Simulation summary

In₂O₃ (0001) (corundum type) with a Cu (111) overlayer by r²SCAN+rVV10 with HSE06 band edges → n-type Schottky barrier height -0.29 eV
a-La₀.₆Ta₀.₄O₁.₉ on a GaAs substrate by r²SCAN with hybrid band edges (remark: a learned potential made the glass; this method failed its lab check) → ΔE_c (La₀.₆Ta₀.₄O₁.₉ minus GaAs) 2.02 eV, ΔE_v (barrier for holes from GaAs into La₀.₆Ta₀.₄O₁.₉) 2.621 eV